With PBEsol, we obtain for ordered In₀.₆₂₅Sc₀.₃₇₅N (Cmm2) ((010)-plane biaxial strain: +0.75%) a calculated minimum direct band gap of 0.849 eV.

With PBEsol0, we obtain for Ba₂ZrTiO₆ (P4/mmm) (+2% axial strain in the [001] direction) a calculated minimum direct band gap of 4.131 eV.

Calculations on tetragonal PbTiO3 (P4mm) with GW (G₀W₀@LDA) yield a calculated minimum direct band gap of 4.404 eV.

With HSE06, we obtain for ScGe₂SbTe₅ (P3m1) ((0001)-plane biaxial strain: -1%) a calculated minimum direct band gap of 0.665 eV.